DFT results

Rb2MnSnS4 [I-42m] by r2SCAN -> net magnetic moment μ 0.0 Bohr magnetons per atom
NiRhF6 [R-3], +2.4% biaxial strain in (0001), no Poisson relaxation by PBEsol -> net magnetic moment μ 0.4 Bohr magnetons per atom
Nb2Mn3Si [R-3m] by r2SCAN+rVV10 -> net magnetic moment μ 0.7 Bohr magnetons per atom
Fe2CoPt6Ni3 [C2/m] by HSE06 -> net magnetic moment μ 1.3 Bohr magnetons per atom